Task: estimate the HSE06 hybrid DFT result for CuMgInTe3 (Cm).
Answer: hole Fermi surface complexity factor (HSE06) 1.1, HSE06 hole effective mass along the lightest direction 0.27 m_0, HSE06 hole effective mass along the heaviest direction 1.45 m_0, min[E_VB1(k) − E_VB2(k)] for the top two valence bands near the VBM (HSE06) 0.04 eV, assured p-type complexity factor at the HSE06 level 1.1 and assured DOS mass m_d* for holes from HSE06 0.51 m_0

Q: What does HSE06 hybrid DFT give for zinc-blende CdTe (F-43m)?
A: The hole Fermi surface complexity factor (HSE06) is 1.9, the HSE06 hole effective mass along the lightest direction is 0.52 m_0, the HSE06 hole effective mass along the heaviest direction is 0.52 m_0, the min[E_VB1(k) − E_VB2(k)] for the top two valence bands near the VBM (HSE06) is 0.00 eV, the assured p-type complexity factor at the HSE06 level is 1.9 and the assured DOS mass m_d* for holes from HSE06 is 0.79 m_0.

Q: What does HSE06 hybrid DFT give for Er3Cu3Sb4 (I-43d) (remark: without spin-orbit coupling)?
A: The hole Fermi surface complexity factor (HSE06) is 10.7, the HSE06 hole effective mass along the lightest direction is 0.74 m_0, the HSE06 hole effective mass along the heaviest direction is 0.74 m_0, the min[E_VB1(k) − E_VB2(k)] for the top two valence bands near the VBM (HSE06) is 0.00 eV, the assured p-type complexity factor at the HSE06 level is 10.7 and the assured DOS mass m_d* for holes from HSE06 is 3.58 m_0.

Q: What does HSE06 hybrid DFT give for Ag2BeSiTe4 (I-4)?
A: The hole Fermi surface complexity factor (HSE06) is 0.9, the HSE06 hole effective mass along the lightest direction is 0.28 m_0, the HSE06 hole effective mass along the heaviest direction is 0.51 m_0, the min[E_VB1(k) − E_VB2(k)] for the top two valence bands near the VBM (HSE06) is 0.14 eV, the assured p-type complexity factor at the HSE06 level is 0.9 and the assured DOS mass m_d* for holes from HSE06 is 0.39 m_0.